Calculated properties

formula & space group & case & theory & result & experiment \\
\hline
cotunnite strontium difluoride & - & - & PBEsol & calculated smallest direct gap 7.139 eV & - \\
Zr$_2$CN$_4$ & P$\bar{3}$m1 & - & QSGW & calculated smallest direct gap 3.818 eV & - \\
YRhTe & F$\bar{4}$3m & -2.4% biaxial strain in the (111) plane, other dimensions held & HSE06 & calculated smallest direct gap 1.117 eV & - \\
Ca2Pb3O8 & C2/m & at 15 GPa & r²SCAN & calculated smallest direct gap 2.226 eV & - \\
Cd$_4$MgSeTe$_4$ & I$\bar{4}$m2 & - & r²SCAN & calculated smallest direct gap 1.369 eV & - \\
strontium magnesium tetrafluoride & I4$_1$/a & - & PBEsol & calculated smallest direct gap 6.753 eV & - \\
Sr$_2$Sc$_2$Si$_2$PN$_5$ & P1 & - & HSE06 & calculated smallest direct gap 3.366 eV & - \\
Cs3TeO4F & P-43m & +1.5% biaxial strain in the (111) plane & HSEsol+SOC & calculated smallest direct gap 4.938 eV & - \\
NaGaS2 & I-42d & - & MVS & calculated smallest direct gap 3.955 eV & - \\
MgSnO3 & P21/m & - & LDA & calculated smallest direct gap 1.681 eV & - \\
KLi$_2$P & R3m & - & M08-HX & calculated smallest direct gap 2.465 eV & - \\
AlPOTeSe$_2$ & P1 & - & DD-RSH-CAM & calculated smallest direct gap 2.743 eV & - \\
magnesium fluorotitanate & C2/m & - & LDA & calculated smallest direct gap 4.734 eV & - \\
Mg$_3$HgZn$_4$Te$_8$ & P3m1 & - & HSE06 & calculated smallest direct gap 1.463 eV; hole mass (harmonic mean over directions) 0.333 m_e & - \\
V$_4$Co$_4$SiGe$_3$ & P$\bar{4}$3m & at 4 GPa & HSE06 & calculated smallest direct gap 1.966 eV & - \\
CsLiZnS2 & I-4m2 & - & rSCAN & calculated smallest direct gap 3.180 eV & - \\
B8 magnesium telluride & - & +1.5% biaxial strain in the (0001) plane & TASK & calculated smallest direct gap 3.837 eV & unstrained MgTe (zincblende, F-43m): band gap = 3.4 eV (direct, low temperature) \\
titanium disulphide & C2/m & - & evGW0@r2SCAN & calculated smallest direct gap 1.135 eV & - \\
Zn$_2$Cd$_2$Se$_3$Te & Pm & - & GW (G0W0 from r2SCAN) & calculated smallest direct gap 1.250 eV & - \\
Cd$_2$SeTe & P$\bar{4}$m2 & -2.25% uniaxial strain along [001], other dimensions held & PBE0 & calculated smallest direct gap 1.832 eV & - \\
Ga3AlP2Sb2 & Cmm2 & +4.5% uniaxial strain along [001] & QSGW & calculated smallest direct gap 1.058 eV & - \\
disodium disulfide & Immm & - & M06-SX & calculated smallest direct gap 2.969 eV & - \\
K$_2$HfTeO$_6$ & Fm$\bar{3}$m & - & RS-DDH & calculated smallest direct gap 5.163 eV & - \\
Ga$_2$AsSb & P3m1 & at 6 GPa & HSE06 & calculated smallest direct gap 0.342 eV & GaAs0.5Sb0.5 (alloy, F-43m) at ambient pressure: band gap = 0.81 eV \\